Calculated properties

GaGeHf₄ [#125], 1 + 1 superlattice
functional: PET-MAD-S 1.6 (machine-learned potential)
B0: 111 GPa

NiSi2 [Fm-3m]
functional: HISS
B0: 176 GPa

MoN₂Ta₂W [#99], 1 + 1 superlattice
functional: PET-OMat-S (machine-learned potential)
B0: 309 GPa

HfZrAg2Sn4 [P4mm]
functional: PET-OMat-S (machine-learned potential)
B0: 85 GPa

F₂SSc₂Se [#25], 3 + 3 superlattice
functional: PET-MAD-S 1.6 (machine-learned potential)
B0: 109 GPa

BrClH₂O₂PbSr [#156], 1 + 1 superlattice
functional: GGA-PBEsol
B0: 41 GPa

Au₃GaSe₂Te₂ [#42], 1 + 1 superlattice
functional: PET-OMat-S (machine-learned potential)
B0: 57 GPa

ordered Hf₀.₅Ti₀.₅Cr₂ [#216], 1 + 1 superlattice
functional: HISS
B0: 233 GPa

PdPtSi [P4/nmm]
functional: MACE-MPA-0 (machine-learned potential)
B0: 181 GPa

B₃NbTa [#12], 2 + 2 superlattice
functional: PET-OMat-S (machine-learned potential)
B0: 276 GPa

CsGdSe₂ [#166]
functional: MACE-MPA-0+D3(BJ) (machine-learned potential)
B0: 36 GPa

Fe₂Ni₂TaZn [#44], 1 + 1 superlattice
functional: GGA-PBEsol
B0: 201 GPa

Co₆TaTi [#107], 1 + 1 superlattice
functional: EAM (force field)
B0: 185 GPa

CoNi₂Pd [#166]
functional: SevenNet-l3i5 (machine-learned potential)
B0: 276 GPa

LiSbSrTe₃ [#11]
functional: PET-OMAD-S (machine-learned potential)
B0: 31 GPa

CsGdSSe [#13], 2 + 2 superlattice
functional: GGA-PBEsol
B0: 40 GPa